DFT results

r2SCAN meta-GGA run on orthorhombic yttrium oxide fluoride (YOF) (space group Pnma, No. 62), (101) slab, terminated by Y over F finished: theoretical surface electronic gap = 4.81 eV
HSE06 hybrid DFT run on rhombohedral Zn2InSbO6 (space group R3, No. 146), (11-20) slab, terminated by 2 O over O, from the bulk band edges finished: valence band maximum below the vacuum level = 8.50 eV